With r2SCAN+rVV10, we obtain for amorphous Ge0.34Sb0.19Te0.47 (remark: a learned potential made the glass; this method failed its lab check; its conductivities tend to be low) a κAF(100 K) of 0.149 W/m-K, a κAF(150 K) of 0.155 W/m-K, a κAF(200 K) of 0.157 W/m-K, a κAF(250 K) of 0.158 W/m-K, a κAF(400 K) of 0.160 W/m-K and a κAF(500 K) of 0.160 W/m-K.
With r2SCAN+rVV10, we obtain for amorphous Zn69W19Ge12 oxide (remark: a learned potential made the glass; this method failed its lab check; its conductivities tend to be low) a κAF(600 K) of 0.690 W/m-K.